Simulation summary

With r2SCAN, we obtain for MgPb3TeS2Se (space group P1) (at 1.5 GPa) an electron band mass of 0.26 m0.

With r2SCAN, we obtain for Ta₄Fe₅Ge (space group P4/mmm) a formation energy of -0.01 eV/atom.

Calculations on SnMoSe₄ (space group C2/m) with rVV10 yield an average volume per atom of 24.6 Å³/atom.

With r2SCAN, we obtain for cubic strontium titanium trioxide (space group Pm3̄m) (strained +4.5% in shear between [001] and [110]) a median of the energy distribution of optical transitions of 6.194 eV, a strain energy Es of 9.230 meV per atom and a shear stress component of 5.486 GPa.

Calculations on EuNiSn3 (space group I4mm) with PET-OMat-S (machine-learned potential) yield a bulk modulus B of 61 GPa.

With HSE06, we obtain for Ba2CuPd3Zn4 (space group C222) (+2% uniaxial strain along [100]) a calculated VBM–CBM gap of 0.00 eV.

With PBEsol, we obtain for ZrGeSiN₄ (space group Imma) (biaxial ε∥ = +1%, (001) plane) (remark: doubtful: the gap is so narrow that the bands may be inverted) an electron band mass of 0.37 m0.

With r2SCAN, we obtain for VO2 (space group Pbcn) a D_calc of 4.722 g cm⁻³, a ⟨dNN⟩ of 1.827 Å, a lattice constant a of 4.464 Å, a lattice constant b of 5.375 Å, a c of 4.862 Å and an avg. NN distance at the V site (6 neighbors) of 1.934 Å. Measurements on VO2 (P21/c) find a density of 4.68 g/cm³.